Computed values

Formula; Symmetry; Method; Result
(0001) Cu6Ge surface; R-3m; r²SCAN; surface energy σ 1.39 J m⁻²
Sn2MgCa2Li2Te6; R-3m; HSE06; theoretical lowest direct bandgap 1.43 eV
PdHgO2; P2_1/c; r2SCAN+rVV10; "shear modulus μ 24 GPa; Young's modulus 66 GPa"
ordered Ga0.75Al0.25P; P-43m; r²SCAN; atomic volume 20.3 A^3/atom